DFT results

Within harmonic transition-state theory on RPBE//rev-vdW-DF2, SiH3CH3* → SiH2CH3* + H* on Si-terminated C54-TiSi2(111) (8.8 preadsorbed Si/nm²) (1.36 nm² surface supercell) (remark: the reactant is unbound in this method, so this means little) is found to have a log10 of the forward rate coefficient in s⁻¹ at 200 °C of 1.8, a log10 of the forward rate coefficient in s⁻¹ at 300 °C of 3.5 and a log10 of the forward rate coefficient in s⁻¹ at 400 °C of 4.7. the reaction Rh(hfac)(CO)2* → Rh(hfac)(CO)* + CO* on Rh(111) precovered with 2.5 CH3 per nm² (1.57 nm² cell, hfac: hexafluoroacetylacetonate) was studied in harmonic transition-state theory on rev-vdW-DF2 (remark: this method missed its lab check on clean surfaces' barriers; the search may have missed a lower arrangement of the layer; may be too fast, as any rise to the separated fragments isn't counted), where its log10 of the forward rate coefficient in s⁻¹ at 200 °C equals 8.3, its log10 of the forward rate coefficient in s⁻¹ at 300 °C equals 9.3, its log10 of the forward rate coefficient in s⁻¹ at 400 °C equals 9.9 and its base-10 logarithm of the reaction probability per incident gas molecule at 300 °C, if not blocked by the layer equals 0.0. AlI3* dissociation to AlI2* and I* on the Al/Ir-terminated IrAl(110) surface at a preadsorbed CH2CHCH2 coverage of 2.9 nm⁻² (1.02 nm² surface supercell) was studied in harmonic transition-state theory on optB88-vdW//rev-vdW-DF2 (remark: the same calculation in rev-vdW-DF2 missed its lab check on clean surfaces' barriers; the saddle has no imaginary mode on a rigid slab; may be too fast, as any rise to the separated fragments isn't counted), where its log10 of the forward rate coefficient in s⁻¹ at 200 °C equals 9.5, its log10 of the forward rate coefficient in s⁻¹ at 300 °C equals 10.1, its log10 of the forward rate coefficient in s⁻¹ at 400 °C equals 10.5 and its base-10 logarithm of the reaction probability per incident gas molecule at 300 °C, if not blocked by the layer equals 0.0. Within harmonic transition-state theory on optB88-vdW//rev-vdW-DF2, the surface reaction CHNH_ads → CNH_ads + H_ads on single-crystal Pt(111) (remark: the same calculation in rev-vdW-DF2 missed its lab check on barriers) is found to have a log10 of the forward rate coefficient in s⁻¹ at 200 °C of 2.7, a log10 of the forward rate coefficient in s⁻¹ at 300 °C of 4.6, a log10 of the forward rate coefficient in s⁻¹ at 400 °C of 5.9 and a common logarithm of the rate constant of the back reaction in s⁻¹ per site, at 300 °C and unit coverages of 2.8. Within harmonic transition-state theory on RPBE//rev-vdW-DF2, the reaction Mo((CH3)3CN)2(N(CH3)2)2* → Mo(CH3C(CH2)(CH3)N)((CH3)3CN)(N(CH3)2)2* + H* on Si-terminated tetragonal MoSi2(112) precovered with 3.6 I per nm² (1.65 nm² surface supercell) (remark: the barrier may be too high, as the path starts above the reactants' lowest state; may be too fast, as any rise to the separated fragments isn't counted; the reactant is unbound in this method, so this means little) is found to have a log10 of the forward rate coefficient in s⁻¹ at 200 °C of -13.9, a log10 of the forward rate coefficient in s⁻¹ at 300 °C of -9.1 and a log10 of the forward rate coefficient in s⁻¹ at 400 °C of -5.8. Within harmonic transition-state theory on r2SCAN+rVV10//rev-vdW-DF2, the reaction Ir(EtCp)(chd)* → Ir(cyclo[CH2CHCHCHCHCH])(EtCp)* + H* on Ir(211) precovered with 1.6 (EtCp) per nm² (1.82 nm² cell, chd: 1,3-cyclohexadiene) (remark: the same calculation in rev-vdW-DF2 missed its lab check on clean surfaces' barriers; an adsorbate's ring lies on the surface, and has nearly left its metal; may be too fast, as any rise to the separated fragments isn't counted) is found to have a log10 of the forward rate coefficient in s⁻¹ at 200 °C of 10.4, a log10 of the forward rate coefficient in s⁻¹ at 300 °C of 10.9 and a log10 of the forward rate coefficient in s⁻¹ at 400 °C of 11.2. Within harmonic transition-state theory on RPBE//rev-vdW-DF2, (CH3)2NNH2(ads) → CH3N(CH2)NH2(ads) + H(ads) on Mo(110) at a NH precoverage of 10.7 nm⁻² (1.12 nm² surface supercell) (remark: may be too fast, as any rise to the separated fragments isn't counted) is found to have a log10 of the forward rate coefficient in s⁻¹ at 200 °C of -7.2, a log10 of the forward rate coefficient in s⁻¹ at 300 °C of -4.1, a log10 of the forward rate coefficient in s⁻¹ at 400 °C of -1.9 and a base-10 logarithm of the reaction probability per incident gas molecule at 300 °C, if not blocked by the layer of -20.5. the reaction SiH3N(CH3)2* → N(CH3)2* + SiH3* on Si-terminated IrSi(011) (axes b < a < c) precovered with 5.1 F per nm² (1.57 nm² surface supercell) was studied in harmonic transition-state theory on rev-vdW-DF2 (remark: this method missed its lab check on clean surfaces' barriers; it may split as it lands; the surface itself rearranges; only an estimate, as no saddle converged; may be too fast, as any rise to the separated fragments isn't counted), where its log10 of the forward rate coefficient in s⁻¹ at 200 °C equals 2.7, its log10 of the forward rate coefficient in s⁻¹ at 300 °C equals 4.3 and its log10 of the forward rate coefficient in s⁻¹ at 400 °C equals 5.4. Within harmonic transition-state theory on optB88-vdW//rev-vdW-DF2, SiI2CH2CHCH2(a) → CH2CHCH2(a) + SiI2(a), CoSi2(110), Co/Si termination (remark: the same calculation in rev-vdW-DF2 missed its lab check on barriers; no saddle, and the path may rise further) is found to have a log10 of the forward rate coefficient in s⁻¹ at 200 °C of 3.2, a log10 of the forward rate coefficient in s⁻¹ at 300 °C of 5.2 and a log10 of the forward rate coefficient in s⁻¹ at 400 °C of 6.5. Within harmonic transition-state theory on r2SCAN+rVV10//rev-vdW-DF2, the surface reaction H2O_ads → OH_ads + H_ads on Ti5Si3(0001), Si/Ti termination (remark: the same calculation in rev-vdW-DF2 missed its lab check on barriers; run without spin, with rev-vdW-DF2's change with spin added; the program warned about an electronic state) is found to have a log10 of the forward rate coefficient in s⁻¹ at 200 °C of 10.3, a log10 of the forward rate coefficient in s⁻¹ at 300 °C of 10.7, a log10 of the forward rate coefficient in s⁻¹ at 400 °C of 10.9, a common logarithm of the rate constant of the back reaction in s⁻¹ per site, at 300 °C and unit coverages of -14.6 and a log10 of the reaction probability per gas-surface collision at 300 °C of 0.0. the reaction SiH* → H* + Si* on Si-terminated Mo3Si(110) precovered with 14.8 Si per nm² (1.35 nm² surface supercell) was studied in harmonic transition-state theory on r2SCAN+rVV10//rev-vdW-DF2 (remark: the same calculation in rev-vdW-DF2 missed its lab check on clean surfaces' barriers; an adsorbed state may be short-lived; the layer has a lower arrangement that the search missed), where its log10 of the forward rate coefficient in s⁻¹ at 200 °C equals 4.8, its log10 of the forward rate coefficient in s⁻¹ at 300 °C equals 6.3 and its log10 of the forward rate coefficient in s⁻¹ at 400 °C equals 7.4. CH3OH(ads) → CH3O(ads) + H(ads) on Ru(0001) at a PF3 precoverage of 2.9 nm⁻² (1.02 nm² surface supercell) was studied in harmonic transition-state theory on r2SCAN+rVV10//rev-vdW-DF2 (remark: the same calculation in rev-vdW-DF2 missed its lab check on clean surfaces' barriers), where its log10 of the forward rate coefficient in s⁻¹ at 200 °C equals 4.9, its log10 of the forward rate coefficient in s⁻¹ at 300 °C equals 6.3, its log10 of the forward rate coefficient in s⁻¹ at 400 °C equals 7.3 and its common logarithm of the rate constant of the back reaction in s⁻¹ per site, at 300 °C and unit coverages equals 1.2. Within harmonic transition-state theory on r2SCAN+rVV10//rev-vdW-DF2, the reaction Al(CH3CH(CH2)CH3)3Br* + ZrBr3* → Al(CH3CH(CH2)CH3)2Br* + Zr(CH3CH(CH2)CH3)Br3* on Al-terminated D023-ZrAl3(110) (remark: the same calculation in rev-vdW-DF2 missed its lab check on barriers) is found to have a log10 of the forward rate constant in site⁻¹ s⁻¹ at 200 °C and unit coverages of 4.8, a log10 of the forward rate constant in site⁻¹ s⁻¹ at 300 °C and unit coverages of 6.1, a log10 of the forward rate constant in site⁻¹ s⁻¹ at 400 °C and unit coverages of 7.0 and a common logarithm of the rate constant of the back reaction in s⁻¹ per site, at 300 °C and unit coverages of -2.3. Within harmonic transition-state theory on RPBE//rev-vdW-DF2, F loss from WOF4* to give WOF3* and F* on the Si-terminated (112) facet of tetragonal-phase WSi2 already carrying 5.6 I adatoms per nm² (1.24 nm² surface supercell) (remark: the surface itself rearranges; the layer has a lower arrangement that the search missed; the layer rearranges into a higher form than its reference, and a lower one may exist; may include a further rebuilding of the surface; may be too fast, as any rise to the separated fragments isn't counted; the reactant is unbound in this method, so this means little) is found to have a log10 of the forward rate coefficient in s⁻¹ at 200 °C of -6.0, a log10 of the forward rate coefficient in s⁻¹ at 300 °C of -2.8 and a log10 of the forward rate coefficient in s⁻¹ at 400 °C of -0.6. Within harmonic transition-state theory on RPBE//rev-vdW-DF2, dissociation of adsorbed Al(CH2CHCH2)I into Al(CH2CHCH2)* and I* on Al-terminated Ni2Al3(10-11) is found to have a log10 of the forward rate coefficient in s⁻¹ at 200 °C of 10.8, a log10 of the forward rate coefficient in s⁻¹ at 300 °C of 11.0, a log10 of the forward rate coefficient in s⁻¹ at 400 °C of 11.2 and a common logarithm of the rate constant of the back reaction in s⁻¹ per site, at 300 °C and unit coverages of 9.7. Within harmonic transition-state theory on r2SCAN+rVV10//rev-vdW-DF2, the ligand dissociation step CpAl(N(CH3)2) → Al(N(CH3)2) + Cp on RuAl(110) (Al/Ru-terminated, all species adsorbed) (remark: the same calculation in rev-vdW-DF2 missed its lab check on barriers; an adsorbate's ring lies on the surface, and has nearly left its metal; the slab's lower magnetic state isn't used) is found to have a log10 of the forward rate coefficient in s⁻¹ at 200 °C of 10.5, a log10 of the forward rate coefficient in s⁻¹ at 300 °C of 11.3 and a log10 of the forward rate coefficient in s⁻¹ at 400 °C of 11.9.